RPBE run on 3-atom Ir cluster on TiN(111), with a full layer of O in the places of the next N, and H on one O in three, lowest total energy among the structures sampled, no cluster-surface reaction (remark: the same calculation in r2SCAN+rVV10 missed its lab check; rests on an intact structure that is metastable against reacting with the surface; an idealized termination) finished: energy gain per atom on clustering of isolated adatoms (positive if clustering is favorable) = 2.37 eV, ΔE per atom relative to bulk metal = 3.40 eV, energy released per atom on forming the adsorbed cluster from free gas-phase atoms (positive if exothermic) = 3.13 eV
HSE06+D3(BJ)//r2SCAN+rVV10 run on Au_6 on low-temperature (α) cristobalite SiO2(101), 4.9 F·nm⁻², lowest total energy among the structures sampled, no cluster-surface reaction (remark: the same calculation in r2SCAN+rVV10 missed its lab check; the flat form isn't level) finished: energy gain per atom on clustering of isolated adatoms (positive if clustering is favorable) = 1.77 eV, energy released per atom on forming the adsorbed cluster from free gas-phase atoms (positive if exothermic) = 2.02 eV, fragmentation energy into adsorbed clusters of 4 and 2 atoms = 2.84 eV
PBEsol run on cluster of 3 Ru atoms on adsorbate-free Si(100) in the p(2×2) buckled-dimer reconstruction, lowest-energy isomer located, incl. any surface reaction (remark: the same calculation in r2SCAN+rVV10 missed its lab check; an atom lies within the surface; it reacts with the surface, and a lower structure may well be missing) finished: energy gain per atom on clustering of isolated adatoms (positive if clustering is favorable) = 1.66 eV, ΔE per atom relative to bulk metal = 0.00 eV, energy released per atom on forming the adsorbed cluster from free gas-phase atoms (positive if exothermic) = 7.76 eV